First-principles data

Task: estimate the SevenNet-l3i5 (machine-learned potential) result for BaAlF6 [Fm-3m] (remark: without LO-TO splitting).
Answer: highest phonon wavenumber at q = 0 (without LO–TO splitting) 558 cm⁻¹

Q: What does HSEsol give for Cu5Sn intermetallic [R32, rhombohedral] (remark: without LO-TO splitting)?
A: The highest phonon wavenumber at q = 0 (without LO–TO splitting) is 230 cm⁻¹.

Q: What does DFT-PBEsol give for GeO2 [Pa-3] (remark: without LO-TO splitting)?
A: The highest phonon wavenumber at q = 0 (without LO–TO splitting) is 685 cm⁻¹.
Measurements on GeO2 (rutile, P42/mnm) find a highest zone-centre phonon of 870 cm⁻¹ (single crystal, B2g, Raman).

Q: What does PET-OMat-S (machine-learned potential) give for LaYCo [Immm] (at 6 GPa) (remark: without LO-TO splitting)?
A: The highest phonon wavenumber at q = 0 (without LO–TO splitting) is 197 cm⁻¹.

Q: What does MACE-MPA-0 (machine-learned potential) give for K3SbTe3 [R3m, rhombohedral] (remark: without LO-TO splitting)?
A: The highest phonon wavenumber at q = 0 (without LO–TO splitting) is 155 cm⁻¹.

Q: What does DFT-r2SCAN give for NiGa [Cmcm] (on the lattice of NbGa) (remark: without LO-TO splitting)?
A: The highest phonon wavenumber at q = 0 (without LO–TO splitting) is 176 cm⁻¹.

Q: What does DFT-HSE06 give for Ti2Hf5C7 (titanium hafnium carbide) [R3m, rhombohedral] (remark: without LO-TO splitting)?
A: The highest phonon wavenumber at q = 0 (without LO–TO splitting) is 774 cm⁻¹.

Q: What does DFT-PBEsol give for Cr2FeCoAl8 intermetallic [I4/mmm, tetragonal] (remark: not the ground state; without LO-TO splitting)?
A: The highest phonon wavenumber at q = 0 (without LO–TO splitting) is 419 cm⁻¹.

Task: estimate the PET-OMAD-S (machine-learned potential) result for Pb3S2Te [P-3m1, trigonal] (remark: without LO-TO splitting).
Answer: highest phonon wavenumber at q = 0 (without LO–TO splitting) 202 cm⁻¹

Q: What does DFT-HSE06 give for Ta5Mo2 intermetallic [I4/mmm, tetragonal] (remark: without LO-TO splitting)?
A: The highest phonon wavenumber at q = 0 (without LO–TO splitting) is 238 cm⁻¹.

Task: estimate the HSE12s result for LaLu2Cu intermetallic [P4mm, tetragonal] (remark: without LO-TO splitting).
Answer: highest phonon wavenumber at q = 0 (without LO–TO splitting) 124 cm⁻¹

Q: What does MACE-MPA-0 (machine-learned potential) give for CsHKSb [P3m1, trigonal] (remark: without LO-TO splitting)?
A: The highest phonon wavenumber at q = 0 (without LO–TO splitting) is 1607 cm⁻¹.

Q: What does DFT-r2SCAN give for BeGeNa2SSe3 [P1, triclinic] (-1.5% equibiaxial strain in (001)) (remark: without LO-TO splitting)?
A: The highest phonon wavenumber at q = 0 (without LO–TO splitting) is 532 cm⁻¹.

Task: estimate the PET-OMat-S (machine-learned potential) result for SrLiZn [P4/nmm] (remark: without LO-TO splitting).
Answer: highest phonon wavenumber at q = 0 (without LO–TO splitting) 271 cm⁻¹

Task: estimate the DFT-HSE06 result for Ti3Ru intermetallic [Immm, orthorhombic] (remark: without LO-TO splitting).
Answer: highest phonon wavenumber at q = 0 (without LO–TO splitting) 288 cm⁻¹

Q: What does DFT-HSE06 give for vanadium disilicide (VSi2) [Fddd, orthorhombic] ((100) biaxial strain, ε∥ = -1.5%, ε⊥ = 0) (remark: without LO-TO splitting)?
A: The highest phonon wavenumber at q = 0 (without LO–TO splitting) is 533 cm⁻¹.

Task: estimate the DFT-r2SCAN result for ZrTi2Pt3Si3 (zirconium titanium platinum silicide) [P3m1, trigonal] (+2% equibiaxial strain in (0001)) (remark: without LO-TO splitting).
Answer: highest phonon wavenumber at q = 0 (without LO–TO splitting) 337 cm⁻¹

Task: estimate the DFT-r2SCAN result for Ga2SnTe4 (gallium tin telluride) [C2/m, monoclinic] (lattice parameters set to Ga2GeTe4 values) (remark: doubtful: this method may have relaxed the cell to another structure than the given one; without LO-TO splitting).
Answer: highest phonon wavenumber at q = 0 (without LO–TO splitting) 231 cm⁻¹

Task: estimate the DFT-HSE06 result for B2InLa2N2Ni [P-4m2, tetragonal] (remark: without LO-TO splitting).
Answer: highest phonon wavenumber at q = 0 (without LO–TO splitting) 1090 cm⁻¹

Task: estimate the PBEsol+U result for ordered Zn0.5Cd0.5O [P4/mmm, tetragonal] (uniaxial [001] strain of +3.6%) (remark: without LO-TO splitting).
Answer: highest phonon wavenumber at q = 0 (without LO–TO splitting) 465 cm⁻¹

Q: What does DFT-HSE06 give for LuCoIrGe2 [I-4m2] (remark: without LO-TO splitting)?
A: The highest phonon wavenumber at q = 0 (without LO–TO splitting) is 306 cm⁻¹.

Q: What does vdW-DF-C09 give for PS [C2/c, monoclinic] (P = 4 GPa) (remark: without LO-TO splitting)?
A: The highest phonon wavenumber at q = 0 (without LO–TO splitting) is 448 cm⁻¹.

Task: estimate the rVV10 result for LiYTe2 [R3m] (remark: without LO-TO splitting).
Answer: highest phonon wavenumber at q = 0 (without LO–TO splitting) 281 cm⁻¹

Q: What does PET-MAD-S 1.6+D3(BJ) (machine-learned potential) give for ordered BeCl1.5I0.5 [Cm, monoclinic] (remark: without LO-TO splitting)?
A: The highest phonon wavenumber at q = 0 (without LO–TO splitting) is 662 cm⁻¹.